DFT results

VCsTeO6 (Ima2) by HSE06, of the electrons alone, at long wavelengths => refraction index 2.015, birefringence 0.083